First-principles data

Task: estimate the BEEF-vdW result for AgAl₇ (Cmmm, orthorhombic) (remark: doubtful).
Answer: density of states within about 0.2 eV of the Fermi energy 0.336 states/eV per atom

Task: estimate the r²SCAN result for YTi2TaO8 (I-4m2).
Answer: ΔH_f -3.28 eV/atom

Task: estimate the GGA-PBEsol result for LiNbIrGa (F-43m).
Answer: hole effective mass m_h* harmonically averaged over directions 0.237 m_0, Hill shear modulus 88.19 GPa, E_VRH 228.4 GPa, second-order elastic constant C11 250.7 GPa and second-order elastic constant C12 153.5 GPa

Task: estimate the GGA-PBEsol result for Hf₃ZnAl₂ (P4/mmm, tetragonal).
Answer: bulk resistivity at room temperature 29.1 micro-ohm cm

Task: estimate the SevenNet-0 (machine-learned potential) result for Ca₂CoZnO₂Se₂ (P3m1, trigonal) (remark: not the ground state).
Answer: second-order elastic constant C44 24.20 GPa, ν_VRH 0.329, longitudinal sound velocity v_l (polycrystalline) 4.770 km s⁻¹, polycrystalline transverse sound velocity 2.408 km s⁻¹ and Debye characteristic temperature from elastic data 299.9 K

Task: estimate the r²SCAN result for Rh₃Cu (P4/mmm, tetragonal).
Answer: crystallographic density D_x 11.63 g/cc, average nearest-neighbour interatomic distance 2.632 Å, lattice parameter a 2.696 Å, cell parameter along the c axis 7.313 Å and average distance from the Rh site to its 12 nearest neighbors 2.664 Å

Task: estimate the rigid-ion Morse (force field) result for TiSnO₄ (I-4m2, tetragonal).
Answer: volume per atom 12.3 Å³/atom

Q: What does HSE06 give for ordered Sn₀.₅Si₀.₅PbO₄ (P2/m, monoclinic)?
A: The crystallographic density D_x is 8.118 g/cc, the average nearest-neighbour interatomic distance is 1.959 Å, the lattice parameter a is 4.701 Å, the unit cell dimension b is 3.160 Å, the cell parameter along the c axis is 9.491 Å and the lattice parameter β (conventional cell) is 91.25 °.

Q: What does GGA-PBEsol give for Ti₂CuIn (P4/mmm, tetragonal) (in the Ti₂PdIn lattice)?
A: The density of states within about 0.2 eV of the Fermi energy is 1.256 states/eV per atom, the average electron speed at the Fermi level is 2.887 10⁵ m/s and the spin polarization around the Fermi energy is -4.03 %.

Task: estimate the MACE-MPA-0 (machine-learned potential) result for InBiS₂ (C2/m, monoclinic).
Answer: ΔH_f -0.42 eV/atom

Q: What does GGA-PBEsol give for CuPdZnGa (F-43m, cubic)?
A: The K_0 is 151 GPa.

Task: estimate the optB88-vdW result for CaLa₂Ru (P4/mmm, tetragonal).
Answer: density of states within about 0.2 eV of the Fermi energy 1.194 states/eV per atom